First-principles data

Calculations on SiGe (space group P-3m1, No. 164) (+1.5% equibiaxial strain in (0001)) with GGA-PBE yield a lattice strain perpendicular to the (0001) planes of -0.424 %.
Calculations on hexagonal La2O3 (space group P-3m1) (-1.6% biaxial strain in the (0001) plane) with r²SCAN yield a lattice strain perpendicular to the (0001) planes of 2.014 %.
With GGA-PBE, we obtain for Sc5In2N7 (space group R-3m) (+1.5% biaxial strain in the (0001) plane) a lattice strain perpendicular to the (0001) planes of -0.715 %.
Calculations on WMo3S4Se4 (space group P3m1, No. 156) (+2% equibiaxial strain in (0001)) with r²SCAN+D3(BJ) yield a lattice strain perpendicular to the (0001) planes of -0.790 %.
Calculations on CeYCo6B4 (space group P6/mmm, No. 191) (+1.5% equibiaxial strain in (0001)) with GGA-PBEsol yield a lattice strain perpendicular to the (0001) planes of -1.466 %.
Calculations on W3TaS4Se4 (space group P3m1, No. 156) (+1.6% equibiaxial strain in (0001)) with PBE+D3(BJ) yield a lattice strain perpendicular to the (0001) planes of -0.482 %.
With GGA-PBEsol, we obtain for CoAg (space group P3m1, No. 156) (-1.5% equibiaxial strain in (0001)) a lattice strain perpendicular to the (0001) planes of 1.188 %.
Calculations on Pt3NiAl4 (space group R3, No. 146) (-2.4% equibiaxial strain in (0001)) with GGA-PBEsol yield a lattice strain perpendicular to the (0001) planes of 2.474 %.
Calculations on H2CoO2 (space group P-3m1, No. 164) (-1.5% equibiaxial strain in (0001)) with r²SCAN+rVV10 yield a lattice strain perpendicular to the (0001) planes of 1.346 %.
With rev-vdW-DF2, we obtain for Ge7SiC8 (space group P3m1) (-1.6% biaxial strain in the (0001) plane) a lattice strain perpendicular to the (0001) planes of 0.298 %.
Calculations on Si2CGe (space group P3m1) (+3% biaxial strain in the (0001) plane) with GGA-PBE yield a lattice strain perpendicular to the (0001) planes of -0.954 %.
Calculations on Zn6S5Se (space group P3m1) (+1.5% biaxial strain in the (0001) plane) with GGA-PBEsol yield a lattice strain perpendicular to the (0001) planes of -0.939 %.
With rev-vdW-DF2, we obtain for Ge2Bi2Te5 (space group R3m, No. 160) (-1% equibiaxial strain in (0001)) a lattice strain perpendicular to the (0001) planes of 0.862 %.
Calculations on Bi5SbSe2Te7 (space group P3m1, No. 156) (-0.5% equibiaxial strain in (0001)) with r²SCAN+D3(BJ) yield a lattice strain perpendicular to the (0001) planes of 0.565 %.
Calculations on Zn2NCl (space group P3m1, No. 156) (+1% equibiaxial strain in (0001)) with PBE+D3(BJ) yield a lattice strain perpendicular to the (0001) planes of -0.492 %.
With GGA-PBEsol, we obtain for Al2Cu (space group P-3m1, No. 164) (+2% equibiaxial strain in (0001)) a lattice strain perpendicular to the (0001) planes of -1.004 %.
With GGA-PBE, we obtain for TaNbV3Mn (space group R3m, No. 160) (-1% equibiaxial strain in (0001)) a lattice strain perpendicular to the (0001) planes of 1.020 %.
With GGA-PBEsol, we obtain for TiCu (space group P-6m2, No. 187) (-1.6% equibiaxial strain in (0001)) a lattice strain perpendicular to the (0001) planes of 0.983 %.
With PBE+D3(BJ), we obtain for Nb2O3Se (space group P3m1, No. 156) (+3% equibiaxial strain in (0001)) a lattice strain perpendicular to the (0001) planes of -1.515 %.
With PBE+D3(BJ), we obtain for NbSSe (space group R3m) (+0.8% biaxial strain in the (0001) plane) a lattice strain perpendicular to the (0001) planes of -0.234 %.
Calculations on Sn2SiGe3 (space group P3m1, No. 156) (+1.5% equibiaxial strain in (0001)) with r²SCAN yield a lattice strain perpendicular to the (0001) planes of -0.430 %.
With GGA-PBEsol, we obtain for 2H-silver cobalt oxide (space group P63/mmc, No. 194) (+1.5% equibiaxial strain in (0001)) a lattice strain perpendicular to the (0001) planes of -0.930 %.
Calculations on Al4HfZrC5 (space group R3m, No. 160) (-1.6% equibiaxial strain in (0001)) with GGA-PBE yield a lattice strain perpendicular to the (0001) planes of 0.681 %.
With GGA-PBE, we obtain for Na2LiClBr2 (space group P3m1) (-2% biaxial strain in the (0001) plane) a lattice strain perpendicular to the (0001) planes of 1.391 %.
With PBE+D3(BJ), we obtain for Mo3ReS8 (space group P-6m2, No. 187) (+2.4% equibiaxial strain in (0001)) a lattice strain perpendicular to the (0001) planes of -0.964 %.
Calculations on wurtzite aluminum nitride (space group P63mc, No. 186) (-1.5% equibiaxial strain in (0001)) with GGA-PBE yield a lattice strain perpendicular to the (0001) planes of 0.797 %.
With GGA-PBE, we obtain for Cd2SeTe (space group P3m1) (+1.5% biaxial strain in the (0001) plane) a lattice strain perpendicular to the (0001) planes of -1.141 %.
With GGA-PBE, we obtain for ZrTiN2 (space group R-3m, No. 166) (+1.6% equibiaxial strain in (0001)) a lattice strain perpendicular to the (0001) planes of -1.237 %.
Calculations on Zn2Sn3O8 (space group P63mc, No. 186) (-2% equibiaxial strain in (0001)) with GGA-PBEsol yield a lattice strain perpendicular to the (0001) planes of 2.357 %.
Calculations on YTaAg2Cu8 (space group R3m, No. 160) (-1% equibiaxial strain in (0001)) with r²SCAN yield a lattice strain perpendicular to the (0001) planes of 0.832 %.
With r²SCAN, we obtain for zinc sulfide (space group P63mc, No. 186) (+0.8% equibiaxial strain in (0001)) a lattice strain perpendicular to the (0001) planes of -0.444 %.
Calculations on titanium dioxide (space group P3121, No. 152) (+2.4% equibiaxial strain in (0001)) with GGA-PBEsol yield a lattice strain perpendicular to the (0001) planes of -3.195 %.